First-principles data

compound; space group; system; method; remark; result; expt.
TlI; F4̄3m, cubic; -; HSE06@PBE; -; calculated band gap Eg 3.3 eV; TlI (Cmcm): band gap = 2.8 eV
Sc₂GeSiO₇; Cm, monoclinic; -; SevenNet-l3i5 (machine-learned potential); -; "G_Hill 59.56 GPa; isotropic Young's modulus in the Voigt–Reuss–Hill (VRH) scheme 157.4 GPa; isotropic Poisson ratio (VRH) 0.322; polycrystalline longitudinal sound velocity 7.817 km/s; speed of sound (shear waves, polycrystal) 4.009 km/s; elastic-constant Debye temperature TD 578.7 K"; -
SbTe₄; P4/mcc, tetragonal; -; PBE; -; atomic volume 34 A^3/atom; -
Ba₄HfO₆; R3̄c, rhombohedral; -; PBE; -; atomic volume 19 A^3/atom; -
cubic Na3SbSe4; I-43m; +2% biaxial strain in the (001) plane, other dimensions held; PBEsol; -; "E(ε) − E(0) 3.039 meV atom⁻¹; average of the two in-plane principal stresses (tension taken as positive) 0.912 GPa"; -
AuPb₄; Ccce, orthorhombic; strained +5.4% in shear between [100] and [001]; PBEsol; doubtful; E(ε) − E(0) 3.397 meV atom⁻¹; -
TiCrC2; R-3m; -0.8% biaxial strain in the (0001) plane; PET-MAD-S 1.6 (machine-learned potential); -; "E(ε) − E(0) 1.999 meV atom⁻¹; average of the two in-plane principal stresses (tension taken as positive) -4.425 GPa"; -
W₃N₈; Cmmm, orthorhombic; -; PET-OMAD-S (machine-learned potential); -; lowest zone-center optical phonon frequency (negative if imaginary) -238.7 1/cm; -
TaSn₄S₉Se; P3m1, trigonal; -; PBE; doubtful: it includes the strain energy of another functional's geometry; formation energy per atom -0.4 eV per atom; -
AgLiSe; P4/mmm, tetragonal; constrained to the InLiSe lattice; PBEsol; -; "mean nearest-neighbour distance 2.638 Å; average distance from the Ag site to its 2 nearest neighbors 2.710 Å"; -
ZnCdIn₄Se₈; C2, monoclinic; -; PBEsol; doubtful; directionally averaged hole effective mass (harmonic mean) 0.247 mₑ; -
In₅P₂As₂Sb; R3m, rhombohedral; -; GFN1-xTB (tight binding); -; atomic volume 28 A^3/atom; -
TiPt2NiSi4; Pm; -; r2SCAN+rVV10; -; electronic density of states near the Fermi level (within about 0.2 eV) 0.523 states/eV per atom; -
In₂BP₃; P3m1, trigonal; -; PET-OMAD-S (machine-learned potential); without LO-TO splitting; highest Γ-point phonon frequency 705 1/cm; -
Fe₂Co₅Ni; P4/mmm, tetragonal; ε_[001] = -1%, uniaxial; PBEsol; -; mean lateral strain ε_lat 0.354 %; -
Au₃PdCu₄Sn₄; Amm2, orthorhombic; -; PBEsol; -; "D_calc 11.38 g/cm³; mean nearest-neighbour distance 2.653 Å; unit-cell edge length a 5.681 Å; b lattice parameter 5.675 Å; lattice parameter c 12.91 Å; average distance from the Pd site to its 10 nearest neighbors 2.788 Å"; -